Simulation summary

We ran r2SCAN on orthorhombic AgPdAuO₄ (Pmc2₁) and found that its bulk modulus is 45 GPa. We ran phonons alone in r2SCAN, at 300 K on tetragonal Ti₂CN (P4/mmm) and found that its mean free path of electrons at 300 K in r2SCAN, with any correction for spin-orbit coupling is 6.7 nm and its phonon-limited resistivity at 300 K is 15.39 μΩ cm.